Simulation summary

At the LC-ωPBE-D3(BJ)/SMD//B3LYP-D4 level, the Al–O scission reaction between H₃PO₄ and a water-solvated aluminum silicate cluster (Al(OH)₂(H₂O)-OSi(OH)₃) (explicit solvation by 3 further H2O, 1 mol dm⁻³ etchant, mechanism in which the metal first coordinates the new ligand) (remark: this method missed its lab check; includes the metal's uptake of water; the metal may hold too few waters; forms with a further bridge, which can be much lower, were left out) shows a complexation free energy at 25 °C (reactant complex minus separated reactants) of -20.8 kJ mol⁻¹, a ΔG of the first intermediate (bond unbroken, new non-aqua ligand on the metal) vs. separated reactants at 25 °C of -14.6 kJ mol⁻¹, a Gibbs free energy change at 25 °C from the separated reactants to the second intermediate, with the bond intact and a new non-water ligand on the metal center of -53.2 kJ mol⁻¹ and a TS3 Gibbs energy vs. free reactants (2 H transfers, 25 °C) of -22.0 kJ mol⁻¹. At the r2SCAN ΔSCF on HSE06 geometries level, a Ge atom (bonded to 3 O at 1.75 to 1.76 Å and 1 Ge at 2.47 Å; 1.4 Å from the defect's centre; 1.0 Å into the amorphous GeO2 from the interface) at an O vacancy (charge 0; 0.1 Å into the amorphous GeO2 from the interface) in a stack of GeO₂/Ge(001) interface (remark: atoms' shifts narrowly missed their lab check; one small model of the interface; includes this model's interface dipole) shows a germanium 2p core-electron binding energy relative to its average inside the Ge with the defect absent of 1.31 eV. According to r2SCAN-D4//ωB97X-D3(BJ), the product complex of the gas-phase ligand exchange RuF5 + SiH3N(CH3)2 → Ru(N(CH3)2)F4 + SiH3F (quartet) (remark: not checked against measurements) has an enthalpy relative to the separated reactants at 298 K of -223.1 kJ mol⁻¹. According to RPBE on r2SCAN geometries, one impact of a neutral 25 eV Ar atom on initially bare TiN(100), after 2.8 exchanges per nm² of N for 3 Cl (incident along the normal, aimed at a point 0.1 Å from the highest Ti atom, on a line that passes 0.10 Å from Ti at the top and 0.09 Å from N 1.9 Å below the top, slab at 0 K, at the moment of the greatest force on the projectile) (remark: not checked against measurements; one trajectory, not a mean) has a potential energy relative to the slab at rest and the projectile at infinity of 16.54 eV. According to PBEsol on HSE06 geometries, the Cr_Ti defect in tetragonal SrTiO₃ (charge -1, spin 3/2, about C1 symmetry, nucleus: Ti with 6 O at 1.91 to 2.02 Å, 3.88 Å from the atom with the most spin, mean of 3 alike) (remark: hardly checked against measurements for such a metal; some of the distortion may be the host's own; its structure isn't quite that of the measured centre) has an isotropic part of the ⁴⁷Ti hyperfine tensor of 1.17 MHz and an A_dip(⁴⁷Ti) (A∥ = A_iso + 2A_dip) of -0.06 MHz. According to HSE06, F_O–Ge_Al in corundum (Al₂O₃) (charge -1, spin 1/2, about C1 symmetry, nucleus: O with 3 Al at 1.77 to 1.87 Å, 2.72 Å from the atom with the most spin) (remark: this charge is never the stable one) has a ¹⁷O principal hyperfine coupling constant (smallest in magnitude) of -35.6 MHz, a principal component of A(¹⁷O) with the second-largest magnitude of -35.8 MHz, an oxygen-17 hyperfine interaction tensor eigenvalue farthest from zero of -51.0 MHz and an A_iso^core(¹⁷O) of 3.38 MHz. According to binary-encounter-Bethe (BEB) theory on G0W0 levels//ωB97X-D3(BJ), gaseous OAc (name: the neutral radical of the acetato ligand) (remark: not checked against measurements) has an electron-impact total ionization cross section (TICS) at 100 eV of 7.45 Å², an electron-impact total ionization cross section (TICS) at 200 eV of 6.32 Å², an electron-impact total ionization cross section (TICS) at 500 eV of 3.90 Å² and an electron-impact total ionization cross section (TICS) at 1000 eV of 2.42 Å². According to PBEsol, the band of the antisymmetric Si-O stretch of O bonded to two Si (one mode per cell) at the reacting site before the step Si-O-H* + HfCl4 → Si-O-HfCl3* + HCl (earlier: SiCl4 binds at O-H and loses Cl as HCl, then H2O replaces the grafted group's Cl with OH, releasing HCl (three times)) on α-cristobalite SiO2(101) with 4.9 single silanols per nm² (1.6 nm² cell) has an average length of the bonds undergoing the stretching vibration of 1.616 Å. According to rev-vdW-DF2, CH₃OH adsorbed on Al-terminated D023-ZrAl₃(110) (remark: this method missed its lab check) has an adsorption energy (negative values indicate binding) of -0.79 eV and a formation energy E_f with respect to gaseous CH₄, H₂O and H₂ of 0.38 eV. At the r2SCAN+rVV10 level, the reaction Ti* + 4 F* + 3 SiI4(g) → Ti vacancy + TiFI3(g) + 3 SiFI3(g) at a top Ti atom (originally bonded to 4 O and 2 F) on fluorinated anatase TiO2(101), with 10.3 F per nm² (1.16 nm² cell) (remark: this method missed its lab check on which materials etch) shows a total reaction energy per atom removed of 2.79 eV. At the DLPNO-CCSD(T)/CBS//B3LYP-D4 plus ωB97M-V/SMD solvation level, the aqueous cleavage of the Si-O bond of SiH2(GeH3)-OH (a cluster model of SiGe) by HF (3 further explicit waters, etchant at 1 mol/L, associative path) (remark: this method missed its lab check; the change with temperature is unreliable) shows a log10(k_Eyring/s⁻¹) per bond at 80 °C with 1 mol/L etchant of 0.9. According to r2SCAN ΔSCF, a Zn atom (neighbours O at 1.94, 2.01 and 2.10 Å; H at 1.58 Å; nearest metal Zn at 2.73 Å; 1.58 Å from the defect) at interstitial H (charge -1; as H on metal; nearest metals Zn at 1.6 Å, In at 2.6 Å, Zn at 2.7 Å, Ga at 3.1 Å and Zn at 3.1 Å) in a-InGaZnO (In:Ga:Zn = 5:1:6) (remark: not checked against measurements; a learned potential made the glass; usually not the lowest form at this charge; includes a lasting rearrangement of the glass; without the cell's charged background, about 0.2 eV higher per unit of positive charge) has a Zn 2p core-level shift (CLS) from the mean Zn binding energy in the pristine film of 0.21 eV. At the rev-vdW-DF2 level, the decomposition of Ti(CH₃)Cl₃* into Ti(CH₂)Cl₃* and H* over Si/Ti-terminated TiSi₂(131) in the C54 phase (lattice constants ordered a < b < c) (remark: this method missed its lab check; a lower path, on which other bonds change too, may exist; it probably has a faster way to split) shows an activation energy from the adsorbed reactant of 1.30 eV and an apparent activation energy relative to the gas-phase reactant of -1.85 eV. According to transition-state theory on PBEsol with r2SCAN+rVV10's prefactor, a single cobalt adatom on Mo(110) whose surface layer is a quarter Bi (remark: not checked against measurements; the adatom is metastable, as it's lower once it enters or rearranges the surface; functionals disagree on its spin; the added element's arrangement is assumed) has a k_hop per path along the easiest direction (T = 25 °C) of 4e-08 s⁻¹, a k_hop per path along the easiest direction (T = 100 °C) of 0.00043 s⁻¹, a k_hop per path along the easiest direction (T = 250 °C) of 18 s⁻¹ and a k_hop per path along the easiest direction (T = 400 °C) of 6300 s⁻¹. At the PBEsol on HSE06 geometries level, an O vacancy (charge +2; 5.6 Å into the amorphous Hf0.5Zr0.5O2 from the interface; nearest its centre are Zr at 2.0 Å, O at 2.1 Å and O at 2.1 Å) in a stack of amorphous Hf0.5Zr0.5O2 on amorphous SiO2 (remark: atoms' shifts narrowly missed their lab check; one small model of the interface; includes a wider rearrangement of the stack) shows a defect-induced O 1s BE shift in the initial-state approximation (one atom, 3.6 Å from the defect center) of 0.24 eV, an initial-state ΔBE(O 1s) due to the defect (avg. of 2 atoms, 3.8 Å from defect center) of 0.35 eV, a defect-induced Hf 4f BE shift in the initial-state approximation (one atom, 3.8 Å from the defect center) of 0.26 eV and a defect-induced O 1s BE shift in the initial-state approximation (one atom, 3.9 Å from the defect center) of 0.28 eV. According to RPBE on r2SCAN geometries, Ag diffusion via vacancies in hexagonal MoP [P6̄m2] (substituting for P, as a complex with a vacant P site) (remark: not checked against measurements) has a solute–vacancy binding energy (positive = attractive) of 0.06 eV. According to HSE06 on r2SCAN geometries, a Ga atom (bonded to 4 O at 1.84 to 1.88 Å) in a-InGaZnO (In:Ga:Zn = 1:3:2) (pristine structure from quench run 6) (remark: such values missed their lab check; a learned potential made the glass) has a ⁷¹Ga quadrupolar coupling constant C_Q of -11.0 MHz. At the PBE0-D3(BJ)/SMD//B3LYP-D4 level, Ge–O scission in SiGe oxide by F⁻(aq) (cluster model: Ge(OH)₃-OSiH₃) (explicit solvation by 4 further H2O, 1 mol dm⁻³ etchant, by an associative mechanism) (remark: this method missed its lab check) shows a Gibbs free energy barrier at 25 °C (largest rise from the reactants or any preceding minimum) of 51.9 kJ mol⁻¹ and a log10(k_Eyring/s⁻¹) per bond at 25 °C with 1 mol/L etchant of 3.7. According to r2SCAN on HSE06 geometries, F_O–Sc_Zr in monoclinic ZrO₂ (charge +1, spin 1/2, on the O site with 3 Zr at a mean 2.09 Å, about C1 symmetry, nucleus: Sc with 6 O at 2.08 to 2.22 Å and 1 F at 2.19 Å, part of the defect, 2.16 Å from the atom with the most spin) has a ∫(ρ↑ − ρ↓) dV over the atom's Voronoi cell of -0.008 electrons. According to r2SCAN, Pca2₁ Hf₀.₅Zr₀.₅O₂ with Mg on 3.12% and Ta on 6.25% of the cation sites (unstressed, disorder represented by a single Zr₁₅Hf₁₄Ta₂MgO₆₄ quasirandom cell) has a tr(ε^S)/3 (static, relative) of 24.2, an ε11^S (static, a = long axis) of 20.9, a static relative permittivity εr along the b axis at constant strain of 26.4 and a static relative permittivity εr along the polar c-axis at constant strain of 25.3. According to ωB97M-V//r2SCAN+rVV10, the reaction C2H5* → H* + C2H4(g) (β-hydride elimination; the group's β H atom goes to a surface Al atom that is two bonds from its site) at two neighbouring top atoms (Al-C2H5 and Al-H) on AlN(0001) with co-adsorbed H on surrounding sites (θ(H) = 3/4, in-plane cell area 1.00 nm²) (remark: not checked against measurements) has an E_act of 0.95 eV, a barrier for the back reaction of the adsorbed products of 0.02 eV and a maximum uphill energy along the full pathway through desorption, from any state to any later one of 2.09 eV. According to PBEsol on r2SCAN geometries, a single Rh interstitial in silicon-rich amorphous SiN:H with 13% H content (net charge -1, Fermi energy at midgap, cell average over ground-state sites) (remark: not checked against measurements; the glass is a bond-switching model) has a solution energy relative to bulk Rh of 0.36 eV and a formation energy with μ_Rh set to the energy of an isolated Rh atom of -6.31 eV. According to DD-PBE0 on HSE06 geometries, V_O–Hᵢ in hexagonal La₂O₃ (charge -3, spin 1, on the O site with 4 La at a mean 2.39 Å, about C3v symmetry, nucleus: La with 6 O at 2.41 to 2.87 Å, 3.71 Å from the atom with the most spin) (remark: not fully relaxed) has a ∫(ρ↑ − ρ↓) dV over the atom's Voronoi cell of 0.124 electrons. At the rev-vdW-DF2 level, Al(acac) adsorbed on the (100) surface of Rh (acac: acetylacetonate) shows an adsorbate Al–O bond length of 1.76 Å. According to PBEsol on r2SCAN geometries, the Crᵢ defect in hexagonal MoC [P6̄m2] (remark: not checked against measurements) has a solution energy of Cr relative to bulk Cr of 6.28 eV. At the PBEsol + Kubo-Greenwood level, antisite mixing between the sublattices of tetragonal Al₃Ti [I4/mmm] (D0₂₂ lattice, degree of long-range order 0.89 (1 ordered, 0 fully disordered), ferromagnetically initialized, without thermal displacements, directional average, both spin channels combined in parallel) (remark: not checked against measurements; spin mixing could raise it; relaxed without spin) shows a residual resistivity ρ0 of 104 μΩ-cm. According to r2SCAN, an additional C atom in a-Ru₈₀P₂₀ (average over simulation cells, zero-point energy not included) (remark: not checked against measurements; for H in metallic glasses such barriers are mostly above the measured ones; a learned potential made the glass) has an EP per atom, from diamond of 1.91 eV and a diffusion activation energy of 1.39 eV. According to r2SCAN+rVV10, layered hexagonal (held flat) AlN with Ti on 8.33% of the cation sites and C on 8.33% of the anion sites (stress-free, one quasi-random Al44Ti4C4N44 cell) (remark: not checked against measurements) has an E − Ewz of 165.6 meV per formula unit. According to DD-PBE0 on r2SCAN geometries, Ca interstitial in a-Si₂N₂O (most stable site in each amorphous cell, cell-averaged) (remark: not checked against measurements; a learned potential made the glass; the guest binds to a flaw of the glass in some cells; a charge between them is left out, as it didn't stay on the guest) has an ε(0/2+) − Ev of 2.74 eV. At the r2SCAN level, an O vacancy (charge +2) in InGaZnO₄ in a low-density amorphous state at 5.53 g/cm³ (remark: not checked against measurements; a learned potential made the glass; without the cell's charged background, about 0.2 eV higher per unit of positive charge; with the core hole its sign may differ; some sites include a lasting rearrangement of the glass) shows an initial-state O 1s core-level shift (CLS) in binding energy versus the same atoms in the pristine host, averaged first over O within a 4 Å radius of the defect and then over 33 defect sites of 0.20 eV, an initial-state ΔEB(O 1s) (mean for the defect's O neighbors within 4 Å, referenced to the same atoms in the defect-free cell, lowest of 33 sites) of -0.04 eV and an O 1s core-level shift ΔEB in the initial-state approximation, averaged over all O within 4 Å of the defect and referenced to those atoms without the defect (highest value among 33 sites) of 0.57 eV. At the r2SCAN+rVV10 level, the band of the antisymmetric N-C stretch of CH3 bonded to N (mixed with the rock of CH3 bonded to N; the lower in wavenumber of 2 such; one mode per cell) at the reacting site after the step SiMe3* → SiMe2* + Me* (earlier: SiMe3(NMe2) dissociates at its bond to NMe2) on adsorbate-free Al(111) (lateral cell size 1.1 nm²) (remark: the product may have lower forms) shows an average length of the bonds undergoing the stretching vibration of 1.478 Å, a longitudinal interatomic force constant (Cartesian IFC) of the bond of 17.0 eV/Å² and a share of the assigned vibration in the band of 56 %. According to PBEsol on rescaled r2SCAN geometries, Cl interstitial migration in tetragonal MoSi₂ [I4/mmm] (Cl kicks out Si and takes its lattice site en route) (remark: not checked against measurements) has a migration barrier for 3D diffusion without ZPE correction of 1.75 eV and a 3D diffusion barrier with r2SCAN zero-point correction of 1.72 eV.